* NbMo3 [P4/mmm]: r2SCAN+SOC density of states within about 0.4 eV of the Fermi level 0.504 states/eV per atom
* In<sub>4</sub>N<sub>2</sub>PSb [Amm2, no. 38], Sb-site As (As<sub>Sb</sub>), 1 out of 4: r2SCAN density of states within about 0.4 eV of the Fermi level 0.133 states/eV per atom
* Mo<sub>3</sub>Re<sub>2</sub>S<sub>10</sub> [Cm, no. 8], neutral Re vacancy defect (Vac<sub>Re</sub>) (site 2 of 2), 30-atom host supercell: optB86b-vdW (remark: doubtful: the average over energy may be far from the value at the Fermi level itself, and can even change the other way) density of states within about 0.4 eV of the Fermi level 0.314 states/eV per atom
* NiGaSnSiO<sub>6</sub> [R3, no. 146]: LDA density of states within about 0.4 eV of the Fermi level 0.346 states/eV per atom, spin polarisation near the Fermi level -51.05 %, largest spin moment on one atom 1.436 μB